Computed values

With r2SCAN meta-GGA, we obtain for monoclinic lanthanum zinc arsenide LaZn3As3 (space group Cm, No. 8) a net moment of 0.0 μB per atom.